Computed values

Compound, Space group, System, Functional, Median mean free path of heat carriers [nm], Median group velocity of heat-carrying phonons [km/s], Median relaxation time of heat-carrying phonons [ps]
NiSi2, Fm-3m, at 300 K, DFT-r2SCAN, 30, 3.9, 7.1